| formula | case | theory | remark | result |
|---|---|---|---|---|
| fcc Rh Σ5 (001) twist grain boundary containing Hf | A = 0.72 nm² per solute | r2SCAN | not checked against measurements | free-surface segregation energy, ΔE$_{seg}$^FS, relative to substitutional solute in bulk Rh, with the solute where cleavage leaves it (negative = segregation favored) -0.09 eV |
| interfacial Ta at coincident Rh(111)/w-AlN(000$\bar{1}$) (N-terminated) | areal solute density 1/0.75 nm⁻², commensurate 4:3 surface cells, θ = 30°, ε(AlN) = -0.1%, -0.1% | r2SCAN | not checked against measurements; an idealized interface, with no sites tried inside the AlN | fracture-surface segregation energy of a solute in Rh, from a bulk substitutional site to the Rh fracture surface, negative if bound -0.41 eV |
| interfacial Ag in the Rh(111)/Ta-TaN(0001) coincidence interface (Ta-terminated TaN, WC structure type) | areal solute density 1/1.00 nm⁻², commensurate 16:13 surface cells, θ = 13.9°, ε(TaN) = 1.5%, 1.5% | r2SCAN | not checked against measurements; an idealized interface, with no sites tried inside the TaN; the host has moments that may be an artifact; the conductor would break within itself first | fracture-surface segregation energy of a solute in Rh, from a bulk substitutional site to the Rh fracture surface, negative if bound -1.14 eV |